Computed values

[r²SCAN] tetragonal Ca4Sn9Te13 (space group No. 87): total magnetic moment per atom = 0.00 μB per atom
[r²SCAN] NiW4S8 (space group P-3m1): total magnetic moment per atom = 0.00 μB per atom
[r²SCAN] rhombohedral GaTa4Te8 (space group No. 160) (remark: the magnetic order is undecided): total magnetic moment per atom = 0.08 μB per atom
[r²SCAN] hexagonal ZrMnGe (space group No. 186): total magnetic moment per atom = 1.11 μB per atom
[r²SCAN] monoclinic Sr4GeSi3O8(OH)8 (space group No. 3): total magnetic moment per atom = 0.00 μB per atom
[r2SCAN+rVV10] monoclinic MgTi2O2(PO4)2 (space group No. 14): total magnetic moment per atom = 0.00 μB per atom
[r²SCAN] orthorhombic GdTiTaO6 (space group No. 33) (remark: the magnetic order is undecided): total magnetic moment per atom = 0.00 μB per atom
[r2SCAN+rVV10] monoclinic CuB2C8N8 (space group No. 12) (remark: the magnetic order is undecided): total magnetic moment per atom = 0.05 μB per atom
[r2SCAN+U] monoclinic BaCu3Ni3Mn(P2O7)4 (space group No. 3): total magnetic moment per atom = 0.00 μB per atom
[r²SCAN] orthorhombic InSn2S4 (space group No. 65): total magnetic moment per atom = 0.00 μB per atom
[HSE] orthorhombic Fe2O3 (space group No. 36): total magnetic moment per atom = 0.00 μB per atom; vs experimental value: Fe2O3 (γ, Fd-3m): saturation moment per atom 0.48 μB (per Fe8/3O4 formula unit)
[r2SCAN+rVV10] Li2CdSiS4 (space group Pmn21): total magnetic moment per atom = 0.00 μB per atom
[r²SCAN] cubic Zr8Rh7Bi8 (space group No. 216): total magnetic moment per atom = 0.00 μB per atom
[r2SCAN+rVV10] triclinic GaSe2 (space group No. 2): total magnetic moment per atom = 0.00 μB per atom
[r²SCAN] orthorhombic TiCrIn5 (space group No. 65): total magnetic moment per atom = 0.00 μB per atom
[r²SCAN] triclinic Cu2Ga2Al4TeS9 (space group No. 1): total magnetic moment per atom = 0.00 μB per atom
[r²SCAN] BeSnAs2 (space group P-4m2): total magnetic moment per atom = 0.00 μB per atom
[r²SCAN] triclinic CoGa5(BO3)6 (space group No. 2): total magnetic moment per atom = 0.00 μB per atom
[optB86b-vdW] trigonal RuBr2 (space group No. 164): total magnetic moment per atom = 0.00 μB per atom
[r²SCAN] tetragonal MgMn4N5 (space group No. 87): total magnetic moment per atom = 0.00 μB per atom
[r2SCAN+rVV10] monoclinic CuCo4Pd2Te12 (space group No. 5): total magnetic moment per atom = 0.00 μB per atom
[r²SCAN] rhombohedral TiWFe4Al2 (space group No. 160): total magnetic moment per atom = 0.00 μB per atom
[HSEsol] In32Sn7SeS32 (space group R3): total magnetic moment per atom = 0.00 μB per atom
[HSE] BiTeOF7 (space group P21): total magnetic moment per atom = 0.00 μB per atom
[HSE] tetragonal BaSr2BiI3 (space group No. 123): total magnetic moment per atom = 0.00 μB per atom
[r2SCAN+rVV10] Li2HgBr4 (space group Fd-3m): total magnetic moment per atom = 0.00 μB per atom
[r²SCAN] cubic K2BiPaO6 (space group No. 225): total magnetic moment per atom = 0.00 μB per atom
[HSE] triclinic Mg3Zn15Ge2F40 (space group No. 1): total magnetic moment per atom = 0.00 μB per atom
[r²SCAN] BaTi30Tc28 (space group P4/mmm): total magnetic moment per atom = 0.01 μB per atom
[HSE] SrIn2O4 (space group Pnma): total magnetic moment per atom = 0.00 μB per atom
[r2SCAN+rVV10] CdIn4As4Te (space group P-3m1) (remark: the magnetic order is undecided): total magnetic moment per atom = 0.03 μB per atom
[r²SCAN] MgFe6Ge6 (space group P6/mmm): total magnetic moment per atom = 0.00 μB per atom